At the MACE-MPA-0 (machine-learned potential) level, tetragonal InP4SnTlZn (I-4, tetragonal) shows a ΔH_f of -0.10 eV atom⁻¹.